## bare Ru(0001), tetrakis(ethylmethylamido)hafnium adsorbed on a full inhibitor layer of acetic acid (bound by AcOH → C2H3O2* + ½ H2; 7.6 per nm²), 1.57 nm² cell
r2SCAN+rVV10 results
remark: the inhibitors move aside, over an unknown barrier
shortest distance from the molecule's H to an inhibitor's H: 2.24 Å
height of the precursor's Hf above the undisturbed layer's top heavy atom: 4.4 Å
net Bader charge of the adsorbed molecule: 0.01 e